Tl2S3 [Cmc21, No. 36] by r²SCAN+rVV10 -> magnetization M 0.00 μ_B/atom